Calculated properties

A15 Fe (space group Pm-3n) / DFT-HSE06 / mean density of states in a window of roughly ±0.2 eV centred on EF: 0.367 states/eV per atom / spin polarization near EF: -36.14 % / Hill shear modulus: 47.67 GPa / polycrystalline Young's modulus (Hill): 129.0 GPa / stiffness matrix element C11: 298.5 GPa / stiffness matrix element C12: 69.68 GPa; vs expt.: Fe (α, Im-3m): shear modulus 82 GPa (293 K), Young's modulus 210 GPa (293 K)
ordered TiSi0.75Ge0.25 (space group P2/m), uniaxial [100] strain of +3% / DFT-PBEsol / cell volume per atom: 14.8 Å³ per atom
WSSe (space group P3m1), under biaxial strain of +0.75% in the (0001) plane / GFN1-xTB (tight binding) (remark: doubtful: it relaxed to a cell whose proportions differ from the given one's by over 8%) / cell volume per atom: 17.9 Å³ per atom
TiW2Al5 intermetallic (space group P4/mmm), uniaxial [110] strain of -0.5% / DFT-r2SCAN / length of lattice vector a: 3.859 angstrom / lattice constant c: 8.117 angstrom / crystal density: 7.563 g/cm3 / ⟨dNN⟩: 2.722 angstrom / shortest Ti–neighbor distance in the first coordination shell: 2.722 angstrom / maximum first-shell bond length around titanium: 2.802 angstrom
Ag2ZnSiO4 (space group Pc), under biaxial strain of +1.5% in the (010) plane / DFT-HSE06 / theoretical minimum vertical band gap: 2.356 eV
strontium platinum phosphide Sr4Pt3P (space group Pmm2) / PET-OMat-S (machine-learned potential) (remark: without LO-TO splitting) / highest optical phonon frequency at Γ: 296 cm-1
C6H22N2O6P2 (space group P21/c) / TASK / theoretical minimum vertical band gap: 8.970 eV
In3Ag2Co2Sb3 (space group P3m1) / MS-PBEl / theoretical E_gap: 0.00 eV
erbium molybdenum nitride ErMoN2 (space group R-3m) / PBEsol+SOC (remark: not the ground state) / net magnetization: 0.59 Bohr magnetons per atom
ordered Hf0.5Ti0.5O2 (space group I-4m2) / PBEsol+U / cell volume per atom: 12.7 Å³ per atom
MnPtCo4 (space group Cmmm) / DFT-HSE06 / heat of formation: -0.33 eV atom⁻¹
Ti2CoPtSi2 (space group R3m) / HISS / theoretical E_gap: 0.00 eV
Rh3Co (space group Pm-3m), +1.5% uniaxial strain along [110] / DFT (LDA) (remark: doubtful) / elastic strain energy: 3.941 meV per atom / σ (uniaxial, tension positive): 6.295 GPa
titanium niobium molybdenum oxide TiNbMo2O6 (space group R3), at 10 GPa / DFT-r2SCAN / mean density of states in a window of roughly ±0.2 eV centred on EF: 0.276 states/eV per atom / spin polarization near EF: -70.56 % / maximum local spin moment: 1.715 Bohr magnetons
MgMnCoPt intermetallic (space group P-42m) / DFT-HSE06 (remark: doubtful: it includes the strain energy of another functional's geometry) / heat of formation: -0.42 eV atom⁻¹
GaAl4BP6 (space group Cm) / MACE-MPA-0 (machine-learned potential) / incompressibility: 89 GPa
Pb3CdS2Se2 (space group R3m), under biaxial strain of -1.5% in the (11-20) plane / PET-OMAD-S (machine-learned potential) / elastic strain energy: 2.708 meV per atom / average in-plane stress (tensile positive): -1.175 GPa
Hf2SnS2Se4 (space group P3m1) / HSE06+D3 / theoretical minimum vertical band gap: 2.133 eV / hole effective mass (harmonic mean over directions): 0.282 m_e
tin cadmium mercury sulfide SnCd2HgS4 (space group I-42m) / DFT-r2SCAN / heat of formation: -0.45 eV atom⁻¹
NpCuPO (space group P4/nmm), +2.4% strain along [001], no Poisson relaxation / DFT-PBEsol / mean density of states in a window of roughly ±0.2 eV centred on EF: 1.375 states/eV per atom / spin polarization near EF: 94.94 % / maximum local spin moment: 3.217 Bohr magnetons / elastic strain energy: 4.793 meV per atom / σ (uniaxial, tension positive): 4.720 GPa
hexagonal SrNiO3, uniaxial [1-100] strain of -1.5% / DFT-r2SCAN (remark: doubtful) / effective mass of electrons: 1.35 m_e
manganese chromium germanide Mn3Cr3Ge2 (space group R32) / MACE-MPA-0 (machine-learned potential) / heat of formation: -0.11 eV atom⁻¹
lead zinc tin telluride Pb2ZnSnTe4 (space group P4/mmm) / DFT-r2SCAN / length of lattice vector a: 4.507 angstrom / lattice constant c: 12.54 angstrom / crystal density: 7.230 g/cm3 / ⟨dNN⟩: 3.020 angstrom / shortest Pb–neighbor distance in the first coordination shell: 3.054 angstrom / maximum first-shell bond length around lead: 3.216 angstrom
Sr3Mg2Ag2Bi4 intermetallic (space group P-3m1) / SCAN0 / theoretical E_gap: 0.45 eV